Formula, System, Method, Remark, Charge state of lowest formation energy with EF at the silicon valence band edge [e], Charge state of lowest formation energy at the Si conduction band minimum [e]
SiO2 on Si(001) (model 4), "Si dangling bond (backed by three Si, a centre of the Pb family) near the interface, 1.3 Å into the Si from interface 1", HISS, one site in one model; shallow levels aren't counted, 0.00, -1